Simulation summary

ordered Cd0.5Zn0.5Se (P-4m2, tetragonal), biaxially strained by +2% in the (001) plane
functional: SevenNet-l3i5 (machine-learned potential)
E(ε) − E(0): 3.150 meV atom⁻¹
average in-plane normal stress (+ tensile, − compressive): 0.940 GPa

TiAgZn (P-6m2)
functional: LDA
density of states N(E) averaged over approximately E_F ± 0.2 eV: 0.596 states/eV per atom
average electron speed at the Fermi level: 3.561 10⁵ m/s